Computed values

When a neutral Zn-on-Pd antisite defect ($\mathrm{Zn_{Pd}}$) in YPd$_{4}$Zn$_{8}$ (C2/m) (26 atoms per supercell, pure elements as reference) is calculated with SevenNet-0 (machine-learned potential), the formation energy is 0.9 eV. When a 2D sheet of W$_{3}$MoS$_{4}$Te$_{4}$ (Cm) (1-layer-thick film) is calculated with DFT-LDA (remark: doubtful: it includes the strain energy of another functional's geometry), the enthalpy of formation is -0.5 eV per atom. We ran OFR2 on Sr$_{2}$SbBr (I4$_{1}$/amd) and found that its hole effective mass m$_{h}$* harmonically averaged over directions is 0.501 mₑ. We ran r2SCAN meta-GGA on FrInO$_{2}$ (I$\bar{4}$2d) and found that its enthalpy of formation is -1.6 eV per atom. We ran DFT (PBEsol) on YAgSSe (R-3m) and found that its cell volume per atom is 22 Å³ per atom. When the neutral O vacancy ($\mathrm{V_{O}}$) (site 1 of 4) in HfGe$_{3}$O$_{8}$ (P2/m) (periodic cell with 48 atoms) is calculated with rev-vdW-DF2, the calculated maximum gap around the Fermi energy is 1.430 eV and the calculated E$_{gap}$ (HOMO-LUMO) is 1.430 eV. We ran r2SCAN meta-GGA on a (001) slab of Ca$_{4}$In$_{2}$O (I4$_{1}$/amd) (t$_{film}$ = 13.7 Å) and found that its electronic density of states near the Fermi level (within about 0.2 eV) is 0.681 states/eV per atom. When V$_{7}$Sn (I4/mmm) is calculated with DFT (PBEsol), the cell volume per atom is 14 Å³ per atom. We ran GFN1-xTB (tight binding) on ordered PtSe$_{0.75}$S$_{0.25}$ (Pm$\bar{3}$m) and found that its cell volume per atom is 18 Å³ per atom. We ran HSE03 on AgZnGa (P3m1) and found that its calculated band-gap energy is 0.0 eV. We ran HSE06 hybrid DFT on a (101) slab of Ta$_{4}$NiP (P4/mcc) (t$_{film}$ = 3.8 Å) (remark: doubtful: it includes the strain energy of another functional's geometry) and found that its surface energy σ is 2.5 J m-2. When a (010) slab of La$_{2}$NiAu$_{2}$ (C2/m) (t$_{film}$ = 4.0 Å) is calculated with r2SCAN meta-GGA, the workfunction is 2.5 eV. When a (0001) slab of Nb$_{2}$W$_{5}$ (R$\bar{3}$m) (t$_{film}$ = 12.9 Å) is calculated with mBEEF, the electronic density of states near the Fermi level (within about 0.2 eV) is 0.668 states/eV per atom. We ran optB88-vdW on TiTaVNbO8 (Pmm2) and found that its cell volume per atom is 18 Å³ per atom. When a (010) slab of Al$_{2}$B$_{2}$N$_{3}$As (Cm) (t$_{film}$ = 5.3 Å) is calculated with DFT (PBEsol), the IP is 5.2 eV. We ran DFT (PBEsol) on a (0001) film of Mg3YCu3 (about 9 Å thick (on the ordered crystal's own axes), with Li for the outermost Mg) and found that its electronic density of states near the Fermi level (within about 0.2 eV) is 0.574 states/eV per atom. When vanadium on the Y site in AlB2-type YB$_{2}$ (P6/mmm) (substitution level 1/8) is calculated with r2SCAN meta-GGA, the electronic density of states near the Fermi level (within about 0.4 eV) is 0.286 states/eV per atom. We ran DFT (PBEsol) on Ag$_{2}$AsSe$_{3}$ (Imm2) and found that its cell volume per atom is 25 Å³ per atom. We ran PBEsol+D3(BJ) on a (010) slab of ordered In$_{0.5}$Ga$_{0.5}$P (Cm) (t$_{film}$ = 10.0 Å) and found that its E$_{vac}$ − E$_{CBM}$ is 4.1 eV. When a neutral Al-on-Mg antisite defect ($\mathrm{Al_{Mg}}$) in Mg$_{3}$Y$_{3}$Zn$_{2}$Al (P31m) (27 atoms per supercell, pure elements as reference) is calculated with HSE06 hybrid DFT (remark: doubtful: it includes the strain energy of another functional's geometry), the formation energy is -0.6 eV. When a (10$\bar{1}$0) slab of NiCu$_{2}$ (P$\bar{3}$m1) (t$_{film}$ = 10.8 Å) is calculated with r2SCAN meta-GGA, the surface energy σ is 2.1 J m-2. We ran HSE06 hybrid DFT on a neutral Pt vacancy (next to 10 Mo and 2 W) in WMo8Pt3 (P2/m) (24-atom cell) and found that its electronic density of states near the Fermi level (within about 0.4 eV) is 0.713 states/eV per atom. We ran DFT-LDA on a (11$\bar{2}$0) slab of Y$_{2}$ScN$_{3}$ (P$\bar{3}$m1) (t$_{film}$ = 5.0 Å) and found that its workfunction is 3.3 eV. When a (100) slab of ScHf$_{2}$Zn$_{9}$ (C2/m) (t$_{film}$ = 12.5 Å) is calculated with MS0, the workfunction is 4.1 eV.